Computed values

Within DFT (r2SCAN), Zr2NiP2 (space group P63/mmc) is found to have a shear modulus of 93 GPa and a Young's modulus of 236 GPa.

rhombohedral ordered CdTe0.5Se0.5 (space group R3m) was studied in r2SCAN+rVV10, where its shear modulus equals 14 GPa and its Young's modulus equals 38 GPa.

Within r2SCAN+rVV10, rhombohedral NaBiSe2 (space group R-3m) is found to have a shear modulus of 25 GPa and a Young's modulus of 63 GPa.

triclinic Mg8Hg2AlMoTe12 (space group P1) was studied in r2SCAN+rVV10, where its shear modulus equals 12 GPa and its Young's modulus equals 32 GPa.

cubic Ir3Ge7 (space group Im-3m) was studied in DFT (PBEsol), where its shear modulus equals 96 GPa and its Young's modulus equals 241 GPa.

monoclinic Cs2Cu2TiGeO6 (space group Cm) was studied in r2SCAN+rVV10, where its shear modulus equals 13 GPa and its Young's modulus equals 34 GPa.

Within DFT (r2SCAN), tetragonal BaLa5ZnS5 (space group P4/nmm) is found to have a shear modulus of 37 GPa and a Young's modulus of 93 GPa.

Within DFT (r2SCAN), hexagonal La2Si (space group P-62m) is found to have a shear modulus of 20 GPa and a Young's modulus of 51 GPa.